Computed values

Q: What does r²SCAN+rVV10 give for TaNbP2 [Pmm2]?
A: The ΔHf is -1.07 eV/atom.

Task: estimate the SevenNet-l3i5 (machine-learned potential) result for HgAlInS2Se2 [C2].
Answer: ΔHf -0.61 eV/atom